Substitutional zinc on the gallium site (next to 3 As and 1 P) in orthorhombic Ga3Al3PAs5 in #25 (1 of 6 replaced) was studied in SCAN (remark: doubtful: it includes the strain energy of another functional's geometry), where its substitution energy equals 0.93 eV.
Within SOGGA, hexagonal Ti6AuAs2 in #189 (remark: doubtful: it includes the strain energy of another functional's geometry) is found to have a ΔE_f of -0.68 eV per atom.